{"compound": "ZrW2HfSi4", "space_group": "Pm", "method": "DFT (r2SCAN)", "ΔH_f [eV per atom]": -0.38}
{"compound": "Al2Ga2SbAs3", "space_group": "Fmm2", "method": "DFT-PBE", "average distance between As and its 4 nearest neighbours [angstrom]": 2.503}
{"compound": "Al16Co7Zr6", "space_group": "Fm-3m", "system": "neutral zirconium-on-cobalt antisite defect (site 1 of 2), 29-atom simulation cell, with respect to the elemental phases", "method": "DFT-PBEsol", "formation energy [eV]": 4.00}
{"compound": "beta-Zn2BaAs2(101)", "system": "3.9 Å thick layer", "method": "r2SCAN+D3(BJ)", "remark": "doubtful: it includes the strain energy of another functional's geometry", "surface energy σ [J/m²]": 0.76}
{"compound": "Li4NH", "space_group": "I41/a", "system": "(110) surface, 5.1 Å film", "method": "DFT (r2SCAN)", "E_vac − E_CBM [eV]": 1.42}
{"compound": "L12 TaCo3", "space_group": "Pm-3m", "system": "(111) surface, 8.3 Å film", "method": "DFT-PBEsol", "mean nearest-neighbour distance [angstrom]": 2.474, "film thickness (nucleus to nucleus) [angstrom]": 6.097, "shortest interatomic distance d_min [angstrom]": 2.467}
{"compound": "Sn2TiZrS8", "space_group": "P3m1", "system": "indium atom occupying a tin lattice site (site 2 of 2), site fraction 1/6", "method": "DFT (LDA)", "remark": "doubtful: the moment doesn't fit the electron count, so bands are partly filled on this k-mesh", "calculated electronic gap between occupied and empty levels [eV]": 0.000}
{"compound": "YLaO3", "space_group": "P3m1", "system": "calcium atom occupying an yttrium lattice site, Ca doping level: 25%", "method": "DFT (r2SCAN)", "remark": "doubtful", "net spin magnetic moment per cell [μ_B]": 0.002, "largest local magnetic moment (spin contribution) [μ_B]": 0.001}
{"compound": "L10 GaMn", "system": "neutral gallium-on-manganese antisite defect, 32 atoms per supercell", "method": "DFT-PBEsol", "average nearest-neighbor outward relaxation at the defect site [angstrom]": 0.019, "maximum host-atom displacement [angstrom]": 0.105}
{"compound": "GaIn5Se4S2", "space_group": "Cm", "system": "2D sheet, 2-layer-thick film", "method": "PBEsol+D3(BJ)", "remark": "doubtful", "E_vac − E_CBM [eV]": 4.66}
{"compound": "Si7Ge", "space_group": "P-43m", "system": "neutral Si vacancy (next to 1 Ge and 3 Si), 32-atom cell, Ge-rich", "method": "DFT-PBEsol", "formation energy [eV]": 3.46}
{"compound": "Cr2WP3", "space_group": "P-6m2", "system": "niobium atom occupying a chromium lattice site, site fraction 1/8", "method": "r2SCAN+rVV10", "energy of substitution [eV]": -0.81}
{"compound": "Mn2P2SeS5", "system": "2D sheet", "method": "DFT-PBEsol", "remark": "not the ground state; doubtful: the cell and its end members may not have kept one structure", "alloy formation energy referenced to the corresponding MnPSe3 and MnPS3 sheets [meV per atom]": 2.597}
{"compound": "AlMn2Sb", "space_group": "P21", "method": "revPBE", "DOS within ~0.2 eV of E_F [states/eV per atom]": 0.552, "spin polarization near E_F [%]": -30.49, "largest local magnetic moment (spin contribution) [μ_B]": 2.503}
{"compound": "Pb2MoWO8", "space_group": "I-4", "system": "neutral Pb vacancy (site 1 of 2), 24-atom cell", "method": "HSE06@PBE", "calculated largest energy gap near the Fermi level [eV]": 2.940, "calculated electronic gap between occupied and empty levels [eV]": 1.146}
{"compound": "InAl2Sb3", "space_group": "P3m1", "system": "(11-20) surface, 6.6 Å film", "method": "DFT-PBE", "E_vac − E_CBM [eV]": 4.76}